Simulation summary

Task: estimate the r2SCAN+rVV10 result for the reaction SiH2Br2(g) → SiH2Br* + Br* (dissociative adsorption; the two halves go to the two atoms of one dimer) at whichever two nearby dimer atoms give the lowest path (bare Si and bare Si) on clean Si(001)-(2×1) (2.36 nm² slab cell) (remark: not checked against measurements).
Answer: E_ads before reaction (negative = bound) -0.58 eV and E(product) − E(separated reactants) -2.58 eV